TASK predicts that an O vacancy with added F near the interface of SiO2 on 4H-SiC(11-20) (0.6 Å into the amorphous SiO2 from interface 1) (remark: one site in one model; a metastable level in HSE06; the same calculation in HSE06 missed its lab check) has a (+1/0) charge transition level above the VBM of 4H-SiC of 2.66 eV and a (0/-1) charge transition level above the VBM of 4H-SiC of 1.54 eV.
HSE06 on r²SCAN+rVV10 geometries predicts that an AbA–CaC–BcB–CaC–AbA–BcB-stacked 6-layer WS₂ (stacking written from the bottom layer up, anion sites capitalized) (remark: not checked against measurements) has a vacuum-aligned VBM at Γ (upper-side vacuum) of -5.595 eV, a fraction of the VBM probability density in layer 1 from the bottom of 2 %, a fraction of the VBM probability density in layer 2 from the bottom of 9 %, a fraction of the VBM probability density in layer 3 from the bottom of 17 %, a fraction of the VBM probability density in layer 4 from the bottom of 30 % and a fraction of the VBM probability density in layer 5 from the bottom of 32 %.
rev-vdW-DF2 gives the reaction Ru(EtCp)(dmpd)* → Ru(CH3C(CH)CHC(CH2)CH3)(EtCp)* + H* on Ru(0001) precovered with 7.5 CO per nm² (1.59 nm² cell, dmpd: 2,4-dimethylpentadienyl) (remark: this method missed its lab check on clean surfaces' barriers; any barrier to entering the layer is left out) a transition-state energy referenced to the vapour-phase reactant of -1.39 eV.
r²SCAN on HSE06 geometries predicts that Mn on Hf's site in HfZrO4 (space group Pc) (polar orthorhombic phase, Hf and Zr in alternate (001) planes, charge 0, spin 3/2, about C1 symmetry, nucleus: O with 1 Mn at 1.92 Å, 1 Hf at 2.23 Å and 1 Zr at 2.24 Å, 1.92 Å from the atom with the most spin) has an electric quadrupole interaction constant eQV_zz/h of O-17 of -4.96 MHz and a net spin within the atom's Voronoi cell of 0.034 electrons.
HSE predicts that an unsaturated bond on three-coordinate Si (nearest neighbors Ge, O and Si) near the boundary between SiO₂ and the (001) face of Si₀.₅Ge₀.₅ strained to the lattice parameter of Si (0.7 Å into the Si0.5Ge0.5 from interface 2, total charge 0, reaction: Si• + HF → Si-F + H) (remark: one path at one site in one model; the released atom ends up bonded, not free; an end point may not be fully relaxed; more than one step, with one saddle converged; not checked against measurements) has an ETS − E(DB⁰) − E(HF, gas) of 0.73 eV.
r²SCAN ΔSCF on r²SCAN+rVV10 geometries gives a Hf atom (in C7H12HfNO; bonded to N, O and 5 C, and to 2 O of the surface) of the adsorbed product of the step O-Hf(C5H5)(NMe2)2* + H2O → O-Hf(C5H5)(NMe2)(OH)* + HNMe2 (earlier: HfCp(NMe2)3 binds at O-H and loses NMe2 as HNMe2) on amorphous HfO₂ bearing 6.7 OH groups per square nanometer (adsorbed at an areal density of 0.84/nm²) (remark: its lab check passed, but had no case like this; one small patch, and a learned potential made the glass; its calibration, in a metal, may not carry over; the product may have lower forms; less sure for a transition metal in a compound) a BE(Hf 4f7/2) relative to E_vac of the surface prior to adsorption (single-line experimental calibration) of 20.40 eV.
transition-state theory with Eckart tunneling on ωB97M-V//ωB97X-D3(BJ) gives the oxidative addition of HBr to Rh(C₂H₄)₂(acac) in the gas phase, giving RhH(C₂H₄)₂(acac)Br (acac: acetylacetonate) (remark: this method missed its lab check on rates; part of the path wasn't followed, so the barrier may be higher; may be far slower at low pressure) a log10 rate constant (cm3 molecule-1 s-1, 100 °C, high-P limit) of -18.9, a log10 rate constant (cm3 molecule-1 s-1, 200 °C, high-P limit) of -17.7, a log10 rate constant (cm3 molecule-1 s-1, 300 °C, high-P limit) of -16.9 and a log10 rate constant (cm3 molecule-1 s-1, 400 °C, high-P limit) of -16.3.
HSE06 on r²SCAN geometries gives a Zn atom (bonded to 4 O at 1.87 to 2.01 Å) in amorphous phase of In-Ga-Zn-O with 1:1:2 cation stoichiometry (quenched structure 7, no defects) (remark: such values missed their lab check; a learned potential made the glass) a ⁶⁷Zn quadrupole coupling C_Q (eQV_zz/h) of -24.3 MHz.